Computed values

When interstitial O near the interface of amorphous HfO2 on amorphous In3GaZn2O8 (0.4 Å into the amorphous In3GaZn2O8 from interface 1, bonded to 1 Hf + 1 O + 2 Zn at charge 0, bonded to 2 In + 2 Zn at charge -2) is calculated with HISS (remark: one site in one model; not converged with the cell's size; the same calculation in HSE06 missed its lab check), the ε(0/-2) − E_VBM, a-In3GaZn2O8 is 2.01 eV.

When oxygen vacancy (V_O) close to the interface between amorphous Al2O3 and amorphous In3GaZn2O8 (3-coordinated site (all Al) in amorphous Al2O3, 4.2 Å away from interface 1) is calculated with TASK (remark: one site in one model; one charge is only metastable; the same calculation in HSE06 missed its lab check), the ε(+1/0) − E_VBM, a-In3GaZn2O8 is 3.01 eV.